{"formula": "Cu4I3Br", "sg": "Cm", "case": "(40-1) surface", "xc": "r2SCAN", "surface energy [J/m2]": 0.0}
{"formula": "NdS2", "sg": "P21/c", "case": "(11-2) surface", "xc": "r2SCAN+rVV10", "surface energy [J/m2]": 1.0}
{"formula": "tetragonal O7Sr3Zr2", "sg": "I4/mmm", "xc": "HSE06", "calculated least direct gap [eV]": 5.03}
{"formula": "orthorhombic Mg5O8V3", "sg": "Cmcm", "xc": "r2SCAN+U", "largest atomic moment [μB]": 2.18, "magnetisation [T]": 0.00, "lead of parallel spins over the best other order [meV per magnetic atom]": -226}
{"formula": "Ti6CN3", "sg": "P21/m", "case": "(10-2) surface", "xc": "r2SCAN", "work function [eV]": 4.4}
{"formula": "(2 1 0)-oriented tetragonal Co2InZr2 surface", "sg": "P4/mbm", "xc": "r2SCAN", "work function [eV]": 3.6}
{"formula": "rhombohedral AcCuO2", "sg": "R-3m", "xc": "r2SCAN+rVV10", "shear modulus [GPa]": 23, "Young's modulus [GPa]": 64}
{"formula": "tetragonal GeIn2Te", "sg": "I-42d", "xc": "r2SCAN+rVV10", "volume [Å³/atom]": 32}
{"formula": "monoclinic Ca3GeHf2", "sg": "Pm", "xc": "r2SCAN", "volume [Å³/atom]": 30}
{"formula": "MoCoPt2", "sg": "Cmcm", "xc": "r2SCAN", "magnetic moment [μB/atom]": 0.0}
{"formula": "monoclinic GeSe3Tl", "sg": "Cc", "xc": "r2SCAN", "formation energy [eV/atom]": -0.3}
{"formula": "Cs2Sn2Se3", "sg": "P213", "case": "(100) surface", "xc": "r2SCAN+rVV10", "ionization potential [eV]": 3.7}
{"formula": "cubic AuGeSc", "sg": "F-43m", "xc": "SCAN", "density [g/cm³]": 8.83}
{"formula": "σ-Ni2P2O7", "sg": "P21/c", "xc": "r2SCAN+U", "largest atomic moment [μB]": 1.74, "magnetisation [T]": 0.00, "lead of parallel spins over the best other order [meV per magnetic atom]": -3}
{"formula": "Bi2O3", "sg": "I-43d", "experiment": "Bi2O3 (phase not stated): band gap = 2.8 eV (n-type electrode)", "xc": "DD-RSH-CAM with spin-orbit coupling", "calculated band gap [eV]": 4.8}
{"formula": "rhombohedral CrNi2O6Ru", "sg": "R-3", "xc": "r2SCAN+U", "calculated band gap [eV]": 0.7}